YAgSn (P6$_{3}$mc) was studied in DFT-LDA, where its density of states within about 0.4 eV of the Fermi level equals 0.209 states/eV per atom.

Within DFT (PBEsol), SnGeSi$_{4}$ (I-4m2) (superlattice, 1/1 stacking) is found to have a calculated band gap of 0.17 eV.